Relaxed structures from a DFT study of C on O's site next to W on Hf's site in HfO2 (P21/c); on the O site with 4 Hf at a mean 2.20 Å

They can include metastable forms, forms that only their symmetry keeps from distorting, and reference structures, such as a clean host or a free molecule. Many lattices were held, and may come from another functional. Learned potentials proposed many of the starting structures, and made any amorphous part.

A supercell with the defect (1 C, 47 Hf, 95 O and 1 W atoms, charge -1, net moment 1 μB), relaxed in HSE06:
144
Lattice="-4.2489 10.3633 -5.2169 4.2489 10.3633 5.2169 11.0918 -5.1816 -5.2374" pbc="T T T"
W 7.731 5.222 -8.915
O 6.223 6.463 -8.034
O 6.673 3.865 -7.661
O 6.648 9.009 -7.733
O 8.496 0.904 -7.063
O 8.491 6.015 -6.967
O 3.375 6.072 -7.042
O 8.488 11.24 -7.044
Hf 5.081 4.973 -6.752
Hf 5.087 10.143 -6.76
Hf 7.316 2.366 -6.298
Hf 7.329 7.537 -6.344
Hf 2.192 7.56 -6.307
O 8.945 -1.623 -6.008
O 3.905 3.481 -6.014
O 9.03 3.453 -6.021
O -1.16 8.606 -6.049
O 3.906 8.647 -6.023
O 9.028 8.639 -6.038
O 10.665 -3.676 -5.563
O 10.847 1.28 -5.354
O 5.744 6.452 -5.372
O 5.743 11.631 -5.35
O 10.857 11.621 -5.353
O 5.741 1.259 -5.339
O 0.634 6.433 -5.337
O 10.858 6.445 -5.339
O 0.61 11.607 -5.328
O 6.208 3.93 -5.092
O 1.12 9.103 -5.105
O 6.222 9.117 -5.127
O 8.051 1.714 -4.419
O 2.946 6.888 -4.425
O 8.03 6.923 -4.414
O -2.272 11.998 -4.411
O 2.931 12.078 -4.422
O 8.065 12.089 -4.445
Hf 9.787 -2.383 -4.177
Hf 4.661 7.994 -4.151
Hf 4.651 13.17 -4.151
Hf 9.809 13.227 -4.156
Hf 4.652 2.805 -4.136
Hf 9.769 2.807 -4.144
Hf -0.457 7.98 -4.146
Hf 9.76 7.993 -4.146
Hf -0.533 13.127 -4.132
Hf 6.879 0.205 -3.694
Hf 11.983 0.223 -3.714
Hf 1.762 5.393 -3.695
Hf 6.875 5.403 -3.703
Hf 11.99 5.405 -3.701
Hf 1.752 10.575 -3.695
Hf 6.886 10.596 -3.725
Hf 11.989 10.597 -3.717
Hf 6.88 15.767 -3.705
O 8.586 -0.87 -3.408
O 3.463 4.287 -3.393
O 8.586 4.313 -3.424
O -1.601 9.501 -3.394
O 3.475 9.488 -3.422
O 8.595 9.506 -3.43
O 3.472 14.669 -3.426
O 8.573 14.66 -3.39
O 5.31 1.334 -2.725
O 10.426 1.33 -2.738
O 0.202 6.513 -2.729
O 5.301 6.51 -2.739
O 10.395 6.523 -2.74
O 0.183 11.688 -2.714
O 5.311 11.698 -2.747
O 10.432 11.72 -2.732
O 5.306 16.878 -2.732
O 5.786 -1.338 -2.504
O 0.658 3.838 -2.501
O 5.777 3.847 -2.487
O 10.892 3.848 -2.511
O 0.681 9.023 -2.495
O 5.788 9.027 -2.519
O 10.891 9.04 -2.512
O 0.655 14.199 -2.498
O 5.78 14.213 -2.509
O 2.515 0.877 -1.841
O 7.612 0.87 -1.807
O 2.5 6.046 -1.808
O 7.608 6.045 -1.814
O 12.692 6.067 -1.835
O 2.501 11.235 -1.816
O 7.619 11.246 -1.831
O 2.495 16.396 -1.824
Hf 4.21 -0.221 -1.536
Hf 4.204 4.943 -1.511
Hf -0.9 4.968 -1.521
Hf 9.332 4.968 -1.538
Hf -0.887 10.145 -1.5
Hf 4.222 10.147 -1.546
Hf 9.33 10.155 -1.542
Hf -0.889 15.331 -1.521
Hf 4.209 15.334 -1.54
Hf 1.292 2.34 -1.096
Hf 6.432 2.37 -1.081
Hf 11.58 2.384 -1.09
Hf 1.329 7.556 -1.087
Hf 6.435 7.552 -1.1
Hf 11.551 7.572 -1.093
Hf 1.325 12.74 -1.086
Hf 6.445 12.744 -1.103
Hf 1.317 17.947 -1.096
O 3.011 3.45 -0.771
O 8.149 3.463 -0.813
O 13.266 3.501 -0.811
O 3.044 8.647 -0.808
O 8.15 8.644 -0.824
O 3.044 13.823 -0.812
O 4.884 11.621 -0.151
O 4.871 6.427 -0.125
O 9.978 6.442 -0.127
O 5.32 3.9 0.122
O 10.463 3.934 0.1
O 0.237 3.976 0.109
O 0.246 9.11 0.12
O 5.354 9.104 0.083
O 10.443 9.113 0.105
O 0.241 14.292 0.116
O 5.354 14.288 0.105
C 0.371 19.641 0.168
O 2.073 6.895 0.797
O 7.173 6.898 0.789
O 12.284 6.912 0.788
O 2.076 12.081 0.793
O 7.194 12.076 0.77
O 2.099 17.242 0.782
Hf 3.783 8 1.081
Hf 8.893 7.983 1.068
Hf 3.788 13.173 1.073
Hf 5.996 5.386 1.52
Hf 6.018 10.573 1.493
O 2.588 4.285 1.82
O 2.603 9.49 1.807
O 7.735 9.491 1.787
O 2.602 14.662 1.812
O 4.471 11.68 2.429
O 4.429 6.509 2.485
O 4.931 9.023 2.672
Hf 3.373 10.197 3.703
